DFT results

At the r2SCAN level, antipolar Pbca-ZrO₂ with 6.25% of the host cations replaced by gadolinium and 1.56% of the oxygen sites left vacant to compensate (lattice-matched to the polar phase's (001) plane under +3% biaxial strain, own minimum-energy orientation, cation disorder from a single Zr₃₀Gd₂O₆₃ SQS) (remark: not checked against measurements) shows an energy relative to the polar Pca21 film of -14.9 meV per formula unit.

According to optB88-vdW//rev-vdW-DF2, SiH₃ adsorbed on the Si-terminated C54-TiSi₂(111) surface precovered with 17.6 Si atoms/nm² (slab cell with a surface area of 1.36 nm²) (remark: the same calculation in rev-vdW-DF2 missed its lab check on clean surfaces; the surface itself rearranges; the layer rearranges into a lower form than its reference; the layer has a lower arrangement that the search missed; the search may have missed a lower arrangement of the layer) has a formation energy (against SiH4(g) and H2(g)) of -1.18 eV and a change in adsorption energy from the clean surface (positive if weaker) of -0.84 eV.